{"formula": "rhombohedral BaMgZn4Al2", "sg": "R-3m, #166", "xc": "r2SCAN", "field gradient Vzz (Ba) [×10²¹ V/m²]": -3.02, "field gradient's asymmetry (Ba)": 0.00, "quadrupole coupling size (Ba) [MHz]": 17.2, "highest NQR line (Ba) [MHz]": 8.62, "field gradient Vzz (Mg) [×10²¹ V/m²]": -0.67, "field gradient's asymmetry (Mg)": 0.00}
{"formula": "orthorhombic La2RhCuZn4", "sg": "Amm2, #38", "xc": "r2SCAN", "states at the Fermi level [per eV per atom]": 0.44}